Simulation summary

Calculations on a Ga atom (bonded to 4 O; 3.74 Å from the defect) at an O vacancy (charge 0; the missing O was bonded to 2 In and 2 Zn; nearest metals In at 1.8 Å, In at 2.2 Å, Zn at 2.4 Å, Zn at 3.0 Å and Zn at 3.4 Å) in amorphous In-Ga-Zn oxide (In:Ga:Zn = 1:1:4) with LAK on r²SCAN geometries (remark: such values missed their lab check; a learned potential made the glass; it may ionize in a larger cell) yield a ⁷¹Ga C_Q of 13.5 MHz.
With r2SCAN, we obtain for a Ga atom (with a share of the trapped electrons; neighbours O at 1.89, 1.92, 1.95 and 1.96 Å; nearest metal In at 2.62 Å; 1.95 Å from the defect) at an O vacancy (charge 0; the missing O was bonded to 2 In and 2 Ga; nearest metals In at 1.6 Å, Ga at 2.0 Å, Ga at 2.4 Å, In at 2.6 Å and Zn at 2.9 Å) in a-InGaZnO<sub>4</sub> (remark: a learned potential made the glass) a s-electron gain inside the atomic sphere vs. the same atom with no defect of 0.05.
Calculations on H loss from C<sub>2</sub>HF<sub>3</sub>⁺ to give C<sub>2</sub>F<sub>3</sub>⁺ in the gas phase (parent molecule: trifluoroethylene) with ωB97M-V//ωB97X-D3(BJ) (remark: not checked against measurements; a ground state's spin is unsure) yield a ΔE<sub>diss</sub>(0 K) of 5.09 eV.
With r²SCAN+rVV10, we obtain for Mg-doped tetragonal (P42/nmc) ZrO<sub>2</sub> with Mg on 6.25% of cation sites and compensating vacancies on 3.12% of O sites (clamped to the polar phase's (111) plane at 0% biaxial strain, in its own lowest orientation, one quasi-random Zr30Mg2O62 cell) (remark: not checked against measurements) a smallest pseudocubic lattice constant of 5.077 Å, an intermediate pseudocubic lattice constant of 5.079 Å and a longest edge of the pseudocubic cell of 5.180 Å.
Calculations on an In atom (neighbours O at 2.04, 2.05, 2.16, 2.33, 2.40 and 2.56 Å; nearest metal Ga at 2.96 Å; 2.49 Å from the defect) at interstitial H (charge 0; as H on metal; nearest metals Zn at 1.7 Å, In at 2.3 Å, In at 2.5 Å, In at 3.1 Å and Zn at 3.2 Å) in a-InGaZnO (In:Ga:Zn = 5:1:6) with LAK on r²SCAN geometries (remark: a learned potential made the glass; the structure isn't a minimum in HSE06; the isotropic part lacks core polarization; this form is never the stable one in HSE06) yield a ¹¹⁵In hyperfine tensor average (A<sub>xx</sub> + A<sub>yy</sub> + A<sub>zz</sub>)/3 of -71.3 MHz, a ¹¹⁵In hyperfine coupling tensor principal component (smallest in magnitude) of -70.0 MHz, a principal value of A(¹¹⁵In) with the second-largest magnitude of -71.1 MHz and a ¹¹⁵In hyperfine coupling tensor principal component (largest in magnitude) of -72.8 MHz.
With HSE06 ΔSCF on r²SCAN+rVV10 geometries, we obtain for an O atom (in C3H6O; bonded to C, and to Si of the surface) of reacted acetone (inserted into a surface Si-O bond) on surface of dried amorphous SiO<sub>2</sub>, with exposed Si atoms under strain and 1.4 free OH per square nanometre (coverage 0.69 per nm²) (remark: not checked against measurements; one small patch, and a learned potential made the glass; the surface is metastable, as it has a lower form; other products may be lower) a core-level O 1s binding-energy shift (relative to O bonded to C in gaseous acetone) of 0.12 eV.
With PBE0-D3(BJ) on r²SCAN+rVV10 geometries, we obtain for one H2 molecule in amorphous silicon nitride with 20 at.% incorporated H (SiN:H, simulated as Si<sub>44</sub>N<sub>62</sub>H<sub>26</sub>) (at one cell's lowest site, centred 2.02 Å from the nearest atom of the undisturbed glass, closest contact H to H 2.01 Å) (remark: not checked against measurements; the glass is a bond-switching model) an E<sub>sol</sub> (vs. free gas, < 0 if bound) of -0.10 eV.
Calculations on splitting of Si(CH<sub>3</sub>)<sub>3</sub>–OSiH<sub>3</sub> (a cluster mimicking low-k organosilica) at the Si–O bond by OH⁻ under aqueous conditions (3 further explicit waters, etchant at 1 mol/L, associative path) with LC-ωPBE-D3(BJ)/SMD//B3LYP-D4 (remark: this method missed its lab check) yield a largest free energy barrier at 25 °C measured from the reactants or any preceding minimum of 80.1 kJ/mol and a log10 of the per-bond transition state theory rate in s⁻¹ at 25 °C in 1 M etchant of -1.2.